DFT results

Hf0.5Zr0.5O2 in the polar orthorhombic Pca2_1 phase, Hf16Zr16O64 SQS (one configuration), (101) film strained biaxially by 0%, collective polarization reversal, o-t-o path by HSE06 on r²SCAN+rVV10 geometries (remark: not checked against measurements) -> barrier height for polarization switching 61.1 meV per formula unit